Calculated properties

- amorphous-phase InGaZnO<sub>4</sub>, Zn atom (bonded to 4 O; 3.84 Å from the defect) at interstitial H (charge -1; as a hydroxyl; nearest metals Zn at 2.3 Å, Ga at 2.5 Å, Zn at 2.8 Å, Ga at 2.9 Å and Ga at 3.2 Å): r2SCAN (remark: such values missed their lab check; a learned potential made the glass; it may ionize in a larger cell; metals trap two of the electrons, and in HSE06 such forms are almost never as stable as charge +1; includes a lasting rearrangement of the glass) C_Q(⁶⁷Zn) -22.0 MHz, quadrupolar asymmetry 0.38